When gaseous InH2Br (name: bromodihydridoindium) is calculated with ωB97X-D3(BJ), the In-H distance (center to ligand) is 1.701 Å, the In-Br distance is 2.463 Å, the Br-In-H angle is 114 degrees and the H-In-H angle is 133 degrees.
When gaseous InHF (name: fluorohydridoindium) is calculated with ωB97X-D3(BJ), the In-H distance is 1.764 Å, the In-F distance is 1.971 Å and the F-In-H angle is 114 degrees.
When gaseous InHI⁺ (singlet, cation of: hydridoiodoindium) is calculated with ωB97X-D3(BJ), the In-H distance is 1.659 Å, the In-I distance is 2.494 Å and the H-In-I angle is 180 degrees.
When gaseous InH2F (name: fluorodihydridoindium) is calculated with ωB97X-D3(BJ), the In-H distance (center to ligand) is 1.698 Å, the In-F distance is 1.964 Å, the F-In-H angle is 111 degrees and the H-In-H angle is 138 degrees.
We ran ωB97X-D3(BJ) on gaseous InH3(NMe3) (name: trihydrido(trimethylamine)indium) and found that its In-H distance (center to ligand) is 1.739 Å, its In-N distance is 2.345 Å, its H-In-H angle is 119 degrees and its H-In-N angle is 97 degrees.
We ran PBE0-D3(BJ) on gaseous InH3(CO) and found that its In-H distance (centre to ligand) is 1.728 Å, its In-C distance (centre to ligand) is 2.569 Å, its intrinsic atomic orbital charge on the central In is 0.37 e and its Bader charge on the central In is 1.10 e.
When gaseous InH(NH3)⁺ (doublet, cation of: amminehydridoindium) is calculated with ωB97X-D3(BJ), the In-H distance (center to ligand) is 1.746 Å, the In-N distance is 2.345 Å and the H-In-N angle is 104 degrees.
When gaseous InH2(OSiMe3) is calculated with PBE0-D3(BJ), the In-H distance (centre to ligand) is 1.706 Å, the In-O distance (centre to ligand) is 1.986 Å, the intrinsic atomic orbital charge on the central In is 0.86 e and the Bader charge on the central In is 1.34 e.
When gaseous InH2(NMe2)⁺ (doublet, cation of: (dimethylamido)dihydridoindium) is calculated with ωB97X-D3(BJ), the In-H distance (center to ligand) is 1.676 Å, the In-N distance is 2.243 Å, the H-In-H angle is 154 degrees and the H-In-N angle is 103 degrees.